CdTe4 (P42/m) / r2SCAN+rVV10 / density 5.57 g/cm³ / cohesive energy 2.29 eV/atom
NaFe3(SO4)2(OH)6 (C2) / r2SCAN+U / density 3.14 g/cm³ / energy above competing phases -13 meV/atom [experiment: NaFe3(SO4)2(OH)6 (natrojarosite, R-3m): density = 3.18 g/cm³]
Ag2ZnSiSe4 (I-4) / DFT (r2SCAN) / density 5.38 g/cm³ / energy above competing phases 6 meV/atom / cohesive energy 3.22 eV/atom
Ga2Cr3O12 (R-3) / DFT (r2SCAN) / density 3.31 g/cm³ / energy above competing phases -28 meV/atom / cohesive energy 4.78 eV/atom